Simulation summary

PBE run on rhombohedral Cu3Rh in R-3m, on the lattice of NiCu3 finished: density of states within about 0.2 eV of the Fermi energy = 0.639 states/eV per atom, ⟨v_F⟩ = 4.441 10⁵ m/s